{"compound": "Ge-site-doped SiGe (F-43m) with 7.3×10²⁰ P atoms per cm³ (3.12% of that sublattice)", "system": "ordered alloy supercell, periodic charge-neutral doping, pristine r2SCAN lattice constants, SOC not included", "method": "HSE06 on r2SCAN geometries", "remark": "this method missed its lab check", "calculated change in Eg with doping (host-like valence edge to host-like conduction edge) [eV]": -0.018}
{"compound": "In-site-doped InP (F-43m) with 7.3×10²⁰ Sn atoms per cm³ (3.7% of that sublattice)", "system": "neutral dopants in a periodic supercell, lattice constants fixed at the undoped r2SCAN+rVV10 values, without SOC", "method": "HSE06 on r2SCAN geometries", "remark": "this method missed its lab check", "calculated change in Eg with doping (host-like valence edge to host-like conduction edge) [eV]": -0.186}
{"compound": "2H-MoTe₂ (space group P63/mmc) doped with 1.6×10²¹ cm⁻³ tantalum occupying 12.5% of the molybdenum sites", "system": "neutral dopants periodically arranged in the layered bulk, cell fixed to the undoped r2SCAN+rVV10 one, spin-orbit interaction omitted", "method": "HSE06 on r2SCAN+rVV10 geometries", "remark": "this method missed its lab check", "calculated change in Eg with doping (host-like valence edge to host-like conduction edge) [eV]": -0.091}
{"compound": "Fd-3m Ge_(1−x)Sb_x with x = 0.463% (2.0×10²⁰ substitutional Sb atoms per cm³)", "system": "neutral dopants in a periodic supercell, undoped r2SCAN lattice parameters, without SOC, CBM taken at L", "method": "r2SCAN meta-GGA", "remark": "the same calculation in HSE06 missed its lab check; the band edge that is followed isn't the host's outermost in this method", "calculated change in Eg with doping (host-like valence edge to host-like conduction edge) [eV]": -0.003}
{"compound": "4H-SiC:B (P63mc, 0.781% of Si sites, [B] = 3.8×10²⁰ cm⁻³)", "system": "periodic supercell, dopant charge state q = 0, h site next to 4 C, undoped r2SCAN cell parameters, site point group 3m, SOC not included", "method": "r2SCAN meta-GGA", "remark": "the same calculation in HSE06 missed its lab check; another form is close in energy, and other methods may prefer it", "calculated change in Eg with doping (host-like valence edge to host-like conduction edge) [eV]": -0.054}
{"compound": "heavily fluorine-doped ZnO (P63mc, 6.25% of the oxygen replaced, 2.6×10²¹ dopant atoms/cm³)", "system": "periodic charge-neutral doping, pristine r2SCAN lattice constants, SOC not included", "method": "r2SCAN meta-GGA", "remark": "the same calculation in HSE06 missed its lab check", "calculated change in Eg with doping (host-like valence edge to host-like conduction edge) [eV]": -0.181}
{"compound": "Si3Ge (P-4m2) with P on 6.25% of the Ge sites (7.5×10²⁰ cm⁻³)", "system": "ordered alloy, periodic array of neutral dopants, at the undoped r2SCAN lattice, no spin-orbit coupling", "method": "r2SCAN meta-GGA", "remark": "the same calculation in HSE06 missed its lab check", "calculated change in Eg with doping (host-like valence edge to host-like conduction edge) [eV]": -0.007}
{"compound": "P42/mnm SnO₂ with [H_O] = 1.1×10²¹ cm⁻³ (2.08% of O sites)", "system": "periodic charge-neutral doping, pristine r2SCAN lattice constants, SOC not included", "method": "LAK on r2SCAN geometries", "remark": "the same calculation in HSE06 missed its lab check", "calculated change in Eg with doping (host-like valence edge to host-like conduction edge) [eV]": 0.248}